Q: What does DFT (r2SCAN) give for a Mg₃PdCu(100) slab in Cmcm, No. 63 (d_slab = 6.7 Å) (remark: doubtful)?
A: The mean density of states in a window of roughly ±0.2 eV centred on EF is 0.361 states/eV per atom.

Q: What does vdW-DF3-opt2 give for the point defect Vac_In⁰ in ScIr₂In in Fm3̄m, No. 225 (32-site supercell) (remark: doubtful: the average over energy may be far from the value at the Fermi level itself, and can even change the other way)?
A: The mean density of states in a window of roughly ±0.4 eV centred on EF is 0.317 states/eV per atom.

Q: What does hybrid DFT (HSE06) give for GdFeC₂ in Amm2, No. 38?
A: The calculated bandgap is 0.00 eV.

Task: estimate the DFT-PBEsol result for vanadium aluminum carbide (V₂AlC) in R3m, No. 160.
Answer: Debye temperature from elastic constants 760.7 K
Experiment gives V2AlC (211 MAX phase, P63/mmc) a Debye temperature of 658 K (calorimetric).

Q: What does MS-B86bl give for a Mg₃Ga(0001) slab in R3̄m, No. 166 (d_slab = 9.9 Å) (remark: doubtful: the k-mesh, or the interpolation on it, may be too coarse)?
A: The mean density of states in a window of roughly ±0.2 eV centred on EF is 0.463 states/eV per atom.

Q: What does hybrid DFT (HSE06) give for ordered InP₀.₈₇₅As₀.₁₂₅ in Amm2, No. 38?
A: The calculated largest energy gap near the Fermi level is 1.230 eV and the calculated occupied-unoccupied gap is 1.230 eV.

Task: estimate the optPBE-vdW result for MgCrPd₆ in P4/mmm, No. 123.
Answer: mean density of states in a window of roughly ±0.4 eV centred on EF 0.998 states/eV per atom and maximum local spin moment 2.989 μB

Q: What does DFT-PBEsol give for a Pb₇S₅Se₂(010) slab in P1̄, No. 2 (d_slab = 8.5 Å)?
A: The IP is 4.43 eV.

Q: What does DFT (LDA) give for the point defect Cl_Se (site 2 of 2) in ordered PbS₀.₅Se₀.₅ in Pmmm, No. 47 (1 in every 6 substituted)?
A: The substitution energy is -0.46 eV.

Q: What does DFT-PBEsol give for SrAu₃Si₂ in P1̄, No. 2?
A: The mean density of states in a window of roughly ±0.4 eV centred on EF is 0.374 states/eV per atom.

Task: estimate the hybrid DFT (HSE06) result for the point defect Vac_In⁰ in LaInAl in P31m, No. 157 (27-site supercell, all Δμ = 0 relative to the elemental phases) (remark: doubtful: it includes the strain energy of another functional's geometry).
Answer: E_f 1.96 eV

Task: estimate the TM result for a PdAl₄Si(110) slab in I4₁/amd, No. 141 (d_slab = 6.3 Å).
Answer: WF 4.48 eV